[DFT-HSE06] InAl3STe5 (Cm), on the lattice of InSb3STe5: computed band gap = 1.39 eV
[TM] Ca₃Sb₂P (P6̄2m): computed band gap = 0.00 eV
[HSE06@PBE] PbCdS₂ (P3m1), at the lattice parameters of PbCdSe₂ (remark: doubtful: a control may not isolate what it is meant to, or may not be quite as described): computed band gap = 2.05 eV
[DFT (LDA)] Zr3AlN (Cmcm), -1.5% uniaxial strain along [001]: computed band gap = 0.00 eV
[HISS] Mo2As2P (Cm): computed band gap = 0.00 eV
[DFT-PBEsol] IrAsTe (Pca2₁), under uniaxial strain of -1.5% in the [010] direction: computed band gap = 0.60 eV
[DFT-r2SCAN] GeC (P3m1): computed band gap = 0.00 eV
[PBEsol+DMFT] Ni₆IrPt (P4/mmm), at the lattice parameters of Rh₆IrPt: computed band gap = 0.00 eV
[DFT-PBEsol] ZnVPO₆ (Cm): computed band gap = 2.17 eV
[DFT-HSE06] ZnGaAsS (R3m), +1.6% equibiaxial strain in (0001): computed band gap = 1.77 eV
[DFT-r2SCAN] Sc₃InN₂ (P6₃/mmc): computed band gap = 0.00 eV
[DFT-HSE06] K₆O₂ClBr (Cmmm): computed band gap = 2.24 eV
[DFT-r2SCAN] Ba5Se2S2Te (Immm): computed band gap = 2.20 eV
[DFT (LDA)] Bi₂Sb₂STe₅ (P2/m), +1% equibiaxial strain in (001): computed band gap = 0.00 eV
[DFT-r2SCAN] Ni₄CuAgIn₆ (P2/m), under uniaxial strain of +1.6% in the [100] direction: computed band gap = 0.00 eV
[CAM-B3LYP] C₁₀ZnMn₂O₁₀ (P1̄): computed band gap = 7.09 eV